Simulation summary

- gas-phase reaction GeCl3(SH) → GeCl3 + SH: ωB97M-V//PBE0-D3(BJ) (remark: not checked against measurements) bond dissociation enthalpy (BDE) at 298 K 302.3 kJ/mol, ΔG_r at 298 K and 1 bar 258 kJ/mol, ΔG_r at 500 K and 1 bar 227 kJ/mol, ΔG_r at 700 K and 1 bar 197 kJ/mol
- gas-phase reaction SnCl3(OSiH3) → SnCl3 + OSiH3: PBE0-D3(BJ) (remark: not checked against measurements) bond dissociation enthalpy (BDE) at 298 K 350.7 kJ/mol, reaction entropy at 298 K and 1 bar 161 J/(mol K)
- gas-phase reaction La(vinyl)Cl2 → LaCl2 + vinyl: r2SCAN-D4//PBE0-D3(BJ) (remark: not checked against measurements) bond dissociation enthalpy (BDE) at 298 K 317.0 kJ/mol
- the gas-phase reaction GaCl2Br → GaCl2 + Br: PBE0-D3(BJ) (remark: not checked against measurements) bond dissociation enthalpy (BDE) at 298 K 339.8 kJ/mol, reaction entropy at 298 K and 1 bar 133 J/(mol K)
- the gas-phase reaction Zr(CH2SiMe3)Cl3 → ZrCl3 + CH2SiMe3: ωB97M(2)//PBE0-D3(BJ) (remark: not checked against measurements) bond dissociation enthalpy (BDE) at 298 K 310.2 kJ/mol
- gas-phase reaction Te(NCO)2 → Te(NCO) + NCO: ωB97M-V//PBE0-D3(BJ) (remark: not checked against measurements) bond dissociation enthalpy (BDE) at 298 K 240.3 kJ/mol, ΔG_r at 298 K and 1 bar 195 kJ/mol, ΔG_r at 500 K and 1 bar 162 kJ/mol, ΔG_r at 700 K and 1 bar 129 kJ/mol
- gas-phase reaction InCl3(NHMe2) → InCl3 + HNMe2: ωB97M(2)//PBE0-D3(BJ) (remark: this method missed its lab check) bond dissociation enthalpy (BDE) at 298 K 149.1 kJ/mol
- gas-phase reaction InCl2(OtBu) → InCl2 + OtBu: PBE0-D3(BJ) (remark: not checked against measurements) bond dissociation enthalpy (BDE) at 298 K 275.9 kJ/mol, reaction entropy at 298 K and 1 bar 184 J/(mol K)
- the gas-phase reaction CrO2Et2 → CrO2Et + Et: ωB97M-V//PBE0-D3(BJ) (remark: unsure, as CCSD(T) disagrees) bond dissociation enthalpy (BDE) at 298 K 172.9 kJ/mol, ΔG_r at 298 K and 1 bar 116 kJ/mol, ΔG_r at 500 K and 1 bar 76 kJ/mol, ΔG_r at 700 K and 1 bar 36 kJ/mol
- gas-phase reaction MoBr → Mo + Br: ωB97M(2)//PBE0-D3(BJ) bond dissociation enthalpy (BDE) at 298 K 318.5 kJ/mol
- gas-phase reaction SiH3(NEtMe) → SiH3 + NEtMe: r2SCAN-D4//PBE0-D3(BJ) (remark: not checked against measurements) bond dissociation enthalpy (BDE) at 298 K 335.3 kJ/mol
- the gas-phase reaction In(vinyl)3 → In(vinyl)2 + vinyl: PBE0-D3(BJ) (remark: not checked against measurements) bond dissociation enthalpy (BDE) at 298 K 291.2 kJ/mol, reaction entropy at 298 K and 1 bar 184 J/(mol K)
- the gas-phase reaction Ta(nPr)F4 → TaF4 + nPr: r2SCAN-D4//PBE0-D3(BJ) bond dissociation enthalpy (BDE) at 298 K 262.8 kJ/mol
- gas-phase reaction RuCl3 → RuCl2 + Cl: ωB97M-V//PBE0-D3(BJ) (remark: not checked against measurements; spin-orbit coupling is treated only roughly) bond dissociation enthalpy (BDE) at 298 K 228.7 kJ/mol, ΔG_r at 298 K and 1 bar 198 kJ/mol, ΔG_r at 500 K and 1 bar 177 kJ/mol, ΔG_r at 700 K and 1 bar 155 kJ/mol
- gas-phase reaction Sn(NMe2)3(OH) → Sn(NMe2)2(OH) + NMe2: ωB97M-V//PBE0-D3(BJ) (remark: not checked against measurements) bond dissociation enthalpy (BDE) at 298 K 237.2 kJ/mol, ΔG_r at 298 K and 1 bar 180 kJ/mol, ΔG_r at 500 K and 1 bar 139 kJ/mol, ΔG_r at 700 K and 1 bar 99 kJ/mol
- the gas-phase reaction La(NHMe)3 → La(NHMe)2 + NHMe: r2SCAN-D4//PBE0-D3(BJ) (remark: not checked against measurements) bond dissociation enthalpy (BDE) at 298 K 339.2 kJ/mol